* intermetallic La6PdZn2 (P-62m): r2SCAN nearest neighbours (La–Pd) 2.99 Å, nearest neighbours (La–Zn) 3.31 Å
* intermetallic Hf2MnFe (P4/mmm): r2SCAN nearest neighbours (Hf–Fe) 2.80 Å, nearest neighbours (Hf–Mn) 2.80 Å
* B1 S4 Se3 Y8 (R-3m): r2SCAN nearest neighbours (Y–B) 2.61 Å, nearest neighbours (Y–S) 2.74 Å, nearest neighbours (Y–Se) 2.87 Å
* C13H21NO3 (P21): r2SCAN+rVV10 nearest neighbours (C–H) 1.09 Å, nearest neighbours (C–O) 1.21 Å, nearest neighbours (C–N) 1.36 Å
* C28H24N6NiO4S4 (P-1): r2SCAN+rVV10 nearest neighbours (H–O) 0.98 Å, nearest neighbours (H–C) 1.08 Å, nearest neighbours (N–C) 1.16 Å, nearest neighbours (C–O) 1.34 Å, nearest neighbours (C–C) 1.37 Å, nearest neighbours (C–S) 1.73 Å
* Ti5C4O (C2/m): r2SCAN nearest neighbours (Ti–C) 2.09 Å, nearest neighbours (Ti–O) 2.20 Å
* intermetallic Mg2Co (I4/mcm): r2SCAN nearest neighbours (Co–Co) 2.48 Å, nearest neighbours (Mg–Co) 2.70 Å
* Bi1 P1 Si1 (P3m1): r2SCAN+rVV10 nearest neighbours (Si–P) 2.25 Å, nearest neighbours (Si–Bi) 2.72 Å
* Sc2IrPt (P4/mmm): r2SCAN nearest neighbours (Sc–Ir) 2.81 Å, nearest neighbours (Sc–Pt) 2.81 Å
* Cu2ZnB2O6 (P21/c): r2SCAN nearest neighbours (B–O) 1.33 Å, nearest neighbours (Cu–O) 1.87 Å, nearest neighbours (Zn–O) 2.03 Å
* C5H5NO3S (P21/c): r2SCAN+rVV10 nearest neighbours (H–N) 1.04 Å, nearest neighbours (C–H) 1.08 Å, nearest neighbours (C–C) 1.37 Å, nearest neighbours (O–S) 1.45 Å
* C7H9N3O4 (P-1): r2SCAN+rVV10 nearest neighbours (H–N) 1.01 Å, nearest neighbours (H–O) 1.03 Å, nearest neighbours (C–H) 1.08 Å, nearest neighbours (O–N) 1.24 Å, nearest neighbours (C–O) 1.26 Å, nearest neighbours (C–C) 1.37 Å
* Y4MgGa3 (P4/mmm): r2SCAN nearest neighbours (Y–Ga) 3.10 Å, nearest neighbours (Y–Mg) 3.16 Å
* intermetallic YNi2Sn2 (P4/nmm): r2SCAN nearest neighbours (Ni–Sn) 2.46 Å, nearest neighbours (Y–Ni) 3.23 Å
* cesium terbium thulium telluride Cs3TbTm2Te6 (C2/m): r2SCAN+rVV10 nearest neighbours (Tm–Te) 3.06 Å, nearest neighbours (Tb–Te) 3.10 Å, nearest neighbours (Cs–Te) 3.75 Å
* F1 In1 O1 (Fddd): r2SCAN nearest neighbours (In–F) 2.14 Å, nearest neighbours (In–O) 2.15 Å